First-principles data

loss of one H atom from adsorbed CH3C(C)C(C)CH to the Ru(10-11) surface, leaving CH2C(C)C(C)CH* and H* | RPBE//rev-vdW-DF2 (remark: not checked against measurements) | reaction energy relative to isolated adsorbed species, without coadsorbate interactions -0.04 eV
reaction Rh(acac)(cod)* + O* → Rh(acac)* + cyclo[CH(O)CH2CH2CHCHCH2CH2CH]* on Rh(111), acac: acetylacetonate, cod: 1,5-cyclooctadiene | r2SCAN+rVV10//rev-vdW-DF2 (remark: this method puts whole depositions too far uphill; the slab's lower magnetic state isn't used) | reaction energy relative to isolated adsorbed species, without coadsorbate interactions 1.48 eV
loss of one H atom from adsorbed Mo(CH2CHCHCH2)2 to the Mo(110) surface, leaving Mo(CH2CHCHCH2)(CH2CHCCH2)* and H* | rev-vdW-DF2 (remark: this method puts whole depositions too far uphill) | reaction energy relative to isolated adsorbed species, without coadsorbate interactions -0.32 eV
elementary step AlH(CH3)Br* → Al(CH3)Br* + H* at the Al/Sc-terminated (111) surface of Al3Sc | RPBE//rev-vdW-DF2 (remark: this method puts whole depositions too far uphill) | reaction energy relative to isolated adsorbed species, without coadsorbate interactions -0.41 eV
SiHI2* dissociation to SiI2* + H* over Si-terminated TiSi(210) (lattice constants b < c < a) | optB88-vdW//rev-vdW-DF2 (remark: not checked against measurements; a bond is so stretched that an adsorbate may be little more than its pieces) | reaction energy relative to isolated adsorbed species, without coadsorbate interactions 0.17 eV
N(CH3)2 ligand loss from Al(N(CH3)2)Cl* to give AlCl* and N(CH3)2* on the Al-terminated (110) surface of Al3Ti | r2SCAN+rVV10//rev-vdW-DF2 (remark: this method puts whole depositions too far uphill) | reaction energy relative to isolated adsorbed species, without coadsorbate interactions 0.47 eV
non-crystalline Si3N4 with 4.3 surface NH2 and 4.3 surface NH per square nanometer, reaction [CHO2]* + MoO2Cl2 → Cl* + [CHO2]MoO2Cl at a full inhibitor layer of HCOOH (bound by HCOOH + NH2* → CHO2* + NH3; 4.3 per nm²), less one molecule per cell,, surface cell area 1.16 nm² | HSE06-D3(BJ)//r2SCAN+rVV10 (remark: not checked against measurements; its edge-sharing tetrahedra may be unusually reactive; one patch of a glass that a learned potential made; the separated products may be too high; the slab has a lower form) | reaction energy including product desorption, relative to the separated reactants 0.54 eV
amorphous SiO2 film surface with an areal OH density of 4.1/nm², reaction O-H* + RuO4 → O-RuO3(OH)* at a full inhibitor layer of HCOOH (bound by HCOOH + OH* → CHO2* + H2O; 4.1 per nm²), less one molecule per cell,, surface cell area 1.45 nm² | HSE06-D3(BJ)//r2SCAN+rVV10 (remark: not checked against measurements; its electronic state is in doubt; one patch of a glass that a learned potential made; the slab has a lower form) | reaction energy before product desorption, relative to the separated reactants 1.04 eV
amorphous phase of AlN, reaction Al-N + HCl → Al-Cl + H-N of one molecule with one Al-N bond, one representative bond of length 1.9 Å between the attacked Al (bound to 4 N) and the departing N (bound to 4 Al, at 112°, 116° and 121° to the bond) | rev-vdW-DF2 on r2SCAN+rVV10 geometries (remark: the same calculation in r2SCAN+rVV10 missed its lab check on reaction energies; a learned potential made the glass; other bonds change too; the search is unsure in glasses with a metal; the molecule falls apart with no barrier; the attacked bond doesn't fully break) | ΔE_r with respect to the isolated gas molecule and the empty glass host (exothermic if < 0) 2.59 eV
CH3CCN(CH3)CH3* fragmentation step giving N(CH3)2* + CH3CC* on a NiAl(110) slab with an Al/Ni mixed termination | r2SCAN+rVV10//rev-vdW-DF2 (remark: not checked against measurements) | reaction energy relative to isolated adsorbed species, without coadsorbate interactions 0.06 eV
native copper oxide modeled as Cu2O(100) with 5.6 bridging OH nm⁻², reaction Mo(cht)(CO)3 → Mo(cht)(CO)2* + CO (Mo(cht)(CO)3 = tricarbonyl(cycloheptatriene)molybdenum), surface cell area 1.43 nm² | HSE06-D3(BJ)//r2SCAN+rVV10 (remark: not checked against measurements) | reaction energy before product desorption, relative to the separated reactants -0.08 eV | reaction energy including product desorption, relative to the separated reactants 0.07 eV | energy of desorption of the volatile product 0.15 eV
amorphous HfO2 with 6.7 OH per nm², reaction O-H* + O-Hf(NEtMe)3* → (O)2Hf(NEtMe)2* + HNEtMe (later ligand exchange; following O-H* + Hf(NEtMe)4 → O-Hf(NEtMe)3* + HNEtMe; the grafted Hf is bonded to two O and one OH of the surface), 1.19 nm² cell | ωB97M-V//r2SCAN+rVV10 (remark: not checked against measurements; one patch of a glass that a learned potential made) | reaction energy to separated products at the most favorable site found 0.77 eV | ΔE_rxn (adsorbed products, before desorption) -0.06 eV
elementary step SiCl3CH2CHCH2* → SiCl2CH2CHCH2* + Cl* at the Ni/Si-terminated (111) surface of NiSi | rev-vdW-DF2 (remark: not checked against measurements) | reaction energy relative to isolated adsorbed species, without coadsorbate interactions -1.20 eV
amorphous Al2O3 film surface with an areal OH density of 7.2/nm², reaction [C2H5O]* + MoF6 → F* + [C2H5O]MoF5 at a full inhibitor layer of ethanol (bound by EtOH + OH* → C2H5O* + H2O; 5.4 per nm²), surface cell area 1.11 nm² | r2SCAN+rVV10 (remark: not checked against measurements; one patch of a glass that a learned potential made; the slab has a lower form) | reaction energy before product desorption, relative to the separated reactants -1.67 eV | reaction energy including product desorption, relative to the separated reactants -0.82 eV
the reaction cyclo[CH2CH2CHCHCH]* → CpH* + H* on Cu(111) | rev-vdW-DF2 (remark: not checked against measurements) | reaction energy relative to isolated adsorbed species, without coadsorbate interactions 0.10 eV
W (110), bare, reaction Mo(cht)(CO)3 → Mo(cht)(CO)3* (between the inhibitors; Mo(cht)(CO)3 = tricarbonyl(cycloheptatriene)molybdenum) at a full inhibitor layer of 3-hexyne (bound by hexyne → C6H9* + ½ H2; 3.4 per nm²), less one molecule per cell,, surface cell area 1.48 nm² | optB88-vdW//r2SCAN+rVV10 (remark: not checked against measurements) | reaction energy before product desorption, relative to the separated reactants -2.86 eV
the reaction cyclo[CCCHCHCH]* → CHCHCHCC* on Al-terminated θ-CuAl2(001) | r2SCAN+rVV10//rev-vdW-DF2 (remark: not checked against measurements; the surface itself rearranges) | reaction energy relative to isolated adsorbed species, without coadsorbate interactions 0.65 eV
reaction Mo(CH3C(CH2)(CH3)N)* → Mo* + CH3C(CH2)(CH3)N* on Si-terminated hexagonal MoSi2(10-11) | optB88-vdW//rev-vdW-DF2 (remark: this method puts whole depositions too far uphill) | reaction energy relative to isolated adsorbed species, without coadsorbate interactions 0.67 eV
decomposition of adsorbed CHC(CF3)O to adsorbed CF3CO and adsorbed CH on the Ir(211) surface | rev-vdW-DF2 (remark: not checked against measurements) | reaction energy relative to isolated adsorbed species, without coadsorbate interactions -0.52 eV
clean Si(001)-2x1, reaction SiH3Cl(g) → SiH3* + Cl* (dissociative adsorption; the two halves go to facing atoms of two dimer rows) at whichever two nearby dimer atoms give the lowest path (bare Si and bare Si), 2.36 nm² supercell | HSE06-D3(BJ)//r2SCAN+rVV10 (remark: not checked against measurements; a state with two lone dangling bonds may have a lower, spin-polarized form) | E_rxn (product vs. separated reactants) -2.11 eV
the reaction SiH2Cl2* → SiH2Cl* + Cl* on Si-terminated C54-TiSi2(111) precovered with 8.8 Si per nm², 1.36 nm² cell | r2SCAN+rVV10//rev-vdW-DF2 (remark: not checked against measurements) | reaction energy relative to isolated adsorbed species, without coadsorbate interactions -0.53 eV
amorphous Si40O40N18C10H14 cell representing SiOCN with 11 at.% H, reaction Si-O + H2O → Si-OH + H-O of one molecule with one Si-O bond, single typical site: bond length 1.62 Å, Si under attack with 3 O and 1 N neighbors, departing O with 2 Si neighbors and a bond angle of 120° | r2SCAN on r2SCAN+rVV10 geometries (remark: the same calculation in r2SCAN+rVV10 missed its lab check on reaction energies; the glass is a bond-switching model; the attacked bond doesn't fully break) | ΔE_r with respect to the isolated gas molecule and the empty glass host (exothermic if < 0) 1.16 eV